DFT results

Within PET-OMAD-S (machine-learned potential), SrCa₂Zn₂Ga₂ in R3̄m is found to have a C44 of 24.42 GPa, a ν_VRH of 0.211, a longitudinal wave velocity of the polycrystalline aggregate of 3.812 km/s, a polycrystalline shear wave velocity of 2.306 km/s and a Θ_D (elastic) of 260.1 K.

Within AM05, Ba3InGaSn2 in Imm2 is found to have a calculated band gap of 0.00 eV.

Within DFT (PBEsol), the neutral point defect V_Co (10-fold site) in CaCo₆Sb₄ in P6̄m2 (33-atom host supercell, chemical potentials taken from the elemental phases) is found to have an energy of formation of -0.04 eV.

Within hybrid DFT (HSE06), Cd₆SSe₅ in Cmmm (remark: doubtful: it includes the strain energy of another functional's geometry) is found to have a heat of formation of -0.62 eV atom⁻¹.

A (100) slab of ZrNb₂C₂ (≈10-Å-thick layer, indices in the ordered crystal's lattice basis) was studied in v2-sregTM, where its electron work function equals 3.50 eV.

The neutral point defect W_Nb in NbWCo₄ in P3̄m1 (36 atoms per supercell) was studied in DFT (PBEsol), where its N(E) within ~0.4 eV of E_F equals 1.482 states/eV per atom.

Within hybrid DFT (HSE06), the Ta₃Mo₂Fe (110) surface in P4/mmm (8.9 Å thick) (remark: doubtful: it includes the strain energy of another functional's geometry) is found to have a surface energy of 2.84 J m⁻².

Within r2SCAN+D3(BJ)-ATM, the Y₃Zn₂Al₃ (010) surface in Cmcm (10.5 Å thick) is found to have a surface energy of 1.15 J m⁻².